Within transition-state theory on r2SCAN on r2SCAN+rVV10 geometries, one H2O molecule in MgSiO3 in non-crystalline form (remark: not checked against measurements; a learned potential made the glass; for the intact gas, which may also react with the glass; uncertain by an order of magnitude or more; a real film may be far more permeable; in some cells a lower path may be missing, or one of the path's saddles is unconfirmed, so the barrier may be too low, or the gas reacts beyond the saddle, or the top is approximate, as no saddle converged) is found to have a common logarithm of the infinite-dilution permeability in mol m⁻¹ s⁻¹ Pa⁻¹ at T = 200 °C (median of 5 supercells) of -32.2, a common logarithm of the infinite-dilution permeability in mol m⁻¹ s⁻¹ Pa⁻¹ at T = 400 °C (median of 5 supercells) of -27.3 and a common logarithm of the infinite-dilution permeability in mol m⁻¹ s⁻¹ Pa⁻¹ at T = 900 °C (median of 5 supercells) of -22.2.